CrMn₂O₆, substitutional iron on the chromium site (Fe_Cr) in a sheet, 1-in-4 replacement by DFT-PBE → lattice parameter a 5.010 Å, thickness between the outermost atoms 1.923 Å, mean distance between the dopant and its 6 nearest neighbours 1.915 Å, per-atom area change ΔA/A0 -0.369 %
ordered Zr₀.₅Ti₀.₅GeSi (C2), substitutional aluminum on the silicon site (Al_Si) (14-fold site), 1-in-12 replacement by DFT-PBEsol → lattice parameter a 5.027 Å, b-axis lattice constant 8.572 Å, c-axis lattice parameter 5.098 Å, mean distance between the dopant and its 14 nearest neighbours 2.945 Å, relative change in mean atomic volume 0.549 %